Simulation summary

Task: estimate the ωB97M-V//r2SCAN+rVV10 result for the reaction Sn* + GeCl4(g) → [1 Ge in Sn's place]* + SnCl4(g) at a top Sn atom (originally bonded to 5 O) on bare rutile SnO2(110) (1.29 nm² cell) (remark: not checked against measurements; sensitive to the slab's thickness).
Answer: conversion reaction energy 0.35 eV

Q: What does RPBE//r2SCAN+rVV10 give for the reaction Ti* + TaF5(g) → [1 Ta in Ti's place, with 1 F adsorbed]* + TiF4(g) at a top Ti atom (originally bonded to 5 O) on bare rutile TiO2(110) (1.15 nm² cell) (remark: not checked against measurements; sensitive to the slab's thickness)?
A: The conversion reaction energy is -0.39 eV.